Formula & Space group & Case & Method & Remark & Result \\
\hline
pseudomorphic Al0.25Ga0.75N/GaN(0001) & - & Ga atom (bonded to 3 N at 1.86 to 1.87 Å; 2.4 Å from the defect's centre; 0.8 Å into the GaN from the interface at the Ga face (0001) of GaN) at an N vacancy (charge +3; 1.6 Å into the GaN from the interface at the Ga face (0001) of GaN) in a stack & PBEsol ΔSCF on HSE06 geometries & atoms' shifts narrowly missed their lab check; one small model of the interface; the alloy is an ordered stand-in; a final state kept from drawing electrons into an empty level & core-level Ga 2p binding-energy shift (relative to the same atom without the defect) 1.70 eV; initial-state part of the Ga 2p shift (relative to the same atom without the defect) 1.94 eV; final-state (screening) part of the Ga 2p shift (relative to the same atom without the defect) -0.24 eV \\
non-crystalline In–Ga–Zn oxide with [In]:[Ga]:[Zn] = 1:2:1 & - & Ga atom (neighbours O at 1.86, 1.87 and 1.90 Å; H at 1.57 Å; nearest metal Zn at 2.99 Å; 1.57 Å from the defect) at an O vacancy holding two H (charge +2; as one H on metal and a hydroxyl; the missing O was bonded to 2 Ga and 1 Zn; nearest metals Ga at 1.6 Å, Zn at 2.7 Å, Ga at 2.8 Å, Ga at 2.8 Å and Ga at 3.1 Å) & HSE06 ΔSCF on r²SCAN geometries & not checked against measurements; a learned potential made the glass; without the cell's charged background, about 0.2 eV higher per unit of positive charge & core-level Ga 2p binding-energy shift (relative to its element's mean in the defect-free film) 0.16 eV \\
amorphous In-Ga oxide (In:Ga = 2:1) & - & Ga atom (neighbours O at 1.83, 1.85 and 1.90 Å; H at 1.57 Å; nearest metal Ga at 3.04 Å; 1.57 Å from the defect) at an O vacancy holding one H (charge -1; as H on metal; the missing O was bonded to 2 In and 2 Ga; nearest metals In at 1.9 Å, Ga at 1.9 Å, Ga at 2.1 Å, In at 2.6 Å and Ga at 3.5 Å) & LAK ΔSCF on r²SCAN geometries & not checked against measurements; a learned potential made the glass; metals trap two of the electrons, and in HSE06 such forms are almost never as stable as charge +1; without the cell's charged background, about 0.2 eV higher per unit of positive charge & core-level Ga 2p binding-energy shift (relative to its element's mean in the defect-free film) 0.13 eV \\
amorphous In-Ga oxide (In:Ga = 1:1) & - & Ga atom (neighbours O at 1.88, 1.91, 1.98 and 1.99 Å; H at 1.69 Å; nearest metal Ga at 2.89 Å; 1.69 Å from the defect) at an O vacancy with one H 4.3 Å away (charge -1; as H on metal; the missing O was bonded to 1 In and 2 Ga; the metals nearest to the vacant site are Ga at 1.6 Å, Ga at 1.7 Å, In at 1.8 Å, Ga at 2.7 Å and Ga at 4.2 Å) & HSE06 ΔSCF on r²SCAN geometries & not checked against measurements; a learned potential made the glass; metals trap two of the electrons, and in HSE06 such forms are almost never as stable as charge +1; without the cell's charged background, about 0.2 eV higher per unit of positive charge & core-level Ga 2p binding-energy shift (relative to its element's mean in the defect-free film) -0.04 eV \\
amorphous Ga-Zn oxide (Ga:Zn = 5:1) & - & Ga atom (with a share of the trapped electrons; neighbours O at 1.88, 1.91 and 1.96 Å; nearest metal Zn at 2.36 Å; 3.47 Å from the defect) at interstitial H (charge -1; as a hydroxyl; nearest metals Zn at 2.2 Å, Ga at 2.6 Å, Ga at 2.7 Å, Ga at 2.8 Å and Ga at 2.9 Å) & HSE06 ΔSCF on r²SCAN geometries & not checked against measurements; a learned potential made the glass; metals trap two of the electrons; includes a lasting rearrangement of the glass; without the cell's charged background, about 0.2 eV higher per unit of positive charge & core-level Ga 2p binding-energy shift (relative to its element's mean in the defect-free film) -0.60 eV \\
a-In-Ga-O (cation ratio In:Ga = 1:5) & - & Ga atom (neighbours O at 1.81, 1.82, 1.86 and 1.92 Å; nearest metal Ga at 2.76 Å; 2.17 Å from the defect) at an O vacancy (charge +2; the missing O was bonded to 1 In and 2 Ga; nearest metals Ga at 2.2 Å, In at 2.3 Å, Ga at 2.7 Å, Ga at 2.9 Å and Ga at 3.3 Å) & HSE06 ΔSCF on r²SCAN geometries & not checked against measurements; a learned potential made the glass; without the cell's charged background, about 0.2 eV higher per unit of positive charge & core-level Ga 2p binding-energy shift (relative to its element's mean in the defect-free film) 0.57 eV \\
a-Ga-Zn-O (cation ratio Ga:Zn = 1:2) & - & Ga atom (with a share of the trapped electrons; neighbours O at 1.84, 1.91 and 1.94 Å; nearest metal Ga at 2.47 Å; 2.56 Å from the defect) at interstitial H (charge -1; as a hydroxyl; nearest metals Zn at 2.4 Å, Zn at 2.5 Å, Ga at 2.6 Å, Zn at 2.7 Å and Ga at 3.2 Å) & HSE06 ΔSCF on r²SCAN geometries & not checked against measurements; a learned potential made the glass; the structure isn't a minimum in HSE06; metals trap two of the electrons, and in HSE06 such forms are almost never as stable as charge +1; includes a lasting rearrangement of the glass; without the cell's charged background, about 0.2 eV higher per unit of positive charge & core-level Ga 2p binding-energy shift (relative to its element's mean in the defect-free film) -0.02 eV \\
amorphous In-Ga-Zn oxide (In:Ga:Zn = 2:1:3) & - & Ga atom (neighbours O at 1.82, 1.83, 1.87 and 1.88 Å; nearest metal Zn at 3.15 Å), defect-free, quenched sample 7 & r²SCAN ΔSCF & not checked against measurements; a learned potential made the glass & core-level Ga 2p binding-energy shift (relative to its element's mean in the defect-free film) -0.06 eV \\
amorphous In-Ga-Zn oxide (In:Ga:Zn = 2:1:2) & - & Ga atom (with a share of the trapped electrons; neighbours O at 1.94, 1.96 and 1.97 Å; nearest metal Zn at 2.61 Å; 1.34 Å from the defect) at an O vacancy (charge 0; the missing O was bonded to 2 Ga and 1 Zn; nearest metals Ga at 1.3 Å, Zn at 1.9 Å, Ga at 2.7 Å, Zn at 2.8 Å and In at 3.4 Å) & HSE06 ΔSCF on r²SCAN geometries & not checked against measurements; a learned potential made the glass; includes a lasting rearrangement of the glass & core-level Ga 2p binding-energy shift (relative to its element's mean in the defect-free film) -0.46 eV \\
a-Ga-Zn-O (cation ratio Ga:Zn = 2:1) & - & Ga atom (neighbours O at 1.85, 1.88, 1.89 and 1.89 Å; nearest metal Ga at 2.98 Å), defect-free quenched configuration #6 & HSE06 ΔSCF on r²SCAN geometries & not checked against measurements; a learned potential made the glass & core-level Ga 2p binding-energy shift (relative to its element's mean in the defect-free film) 0.15 eV \\
amorphous InGaZnO4 with an amorphous Al2O3 overlayer & - & Ga atom (bonded to 3 O at 1.78 to 1.89 Å and 1 N at 1.96 Å; bonded to the added N; 4.2 Å into the amorphous InGaZnO4 from the interface) at an O vacancy with added N (charge +4; spin moment 1 μB; 3.4 Å into the amorphous InGaZnO4 from the interface) in a stack & PBEsol ΔSCF on HSE06 geometries & atoms' shifts narrowly missed their lab check; one small model of the interface; the mean of any spin-split line; includes a wider rearrangement of the stack; an unsure alignment; atoms move off their sites; the defect has rebonded away from its first site & core-level Ga 2p binding-energy shift (relative to the mean line inside the amorphous InGaZnO4 without the defect) 0.68 eV \\
β-Ga2O3 & C2/m & N on O's site next to Ti on Ga's site, charge 0, on the O site with 3 Ga at 1.84 to 1.94 Å and the Ga site with 6 O at 1.94 to 2.07 Å, atom: Ga with 1 N at 1.85 Å and 3 O at 1.85 to 1.88 Å, 1.9 Å from the defect & PBEsol ΔSCF on r²SCAN geometries & such values missed their lab check, which had only other elements & core-level Ga 2p binding-energy shift (relative to the same site in the perfect crystal) -0.35 eV; core-level Ga 2p binding-energy shift (relative to the mean over Ga's sites in the perfect crystal) -0.29 eV \\